Simulation summary

clean Si(001)-2×1 treated in a periodic cell of four dimers, reaction Ge2H6(g) → GeH3* + GeH3* (dissociative adsorption; the two halves go to facing atoms of two dimer rows) at whichever two nearby dimer atoms give the lowest path (bare Si and bare Si), 1.18 nm² surface cell by transition-state theory on r²SCAN+rVV10 (remark: this method missed its lab check on barriers; a spin crossing wasn't calculated; a state with two lone dangling bonds may have a lower, spin-polarized form) → log₁₀ of the rate of crossing the barrier from the gas, per free site, in s⁻¹, at p = 1 Torr and T = 400 °C 1.9, log₁₀ of the rate of crossing the barrier from the gas, per free site, in s⁻¹, at p = 1 Torr and T = 600 °C 1.9, log₁₀ of the rate of crossing the barrier from the gas, per free site, in s⁻¹, at p = 1 Torr and T = 800 °C 2.0, log₁₀ of the rate of crossing the barrier from the gas, per free site, in s⁻¹, at p = 1 Torr and T = 1000 °C 2.0, log₁₀ of the first-order rate constant for reaction from the adsorbed state, in s⁻¹, at 400 °C 8.1, log₁₀ of the first-order rate constant for reaction from the adsorbed state, in s⁻¹, at 600 °C 9.1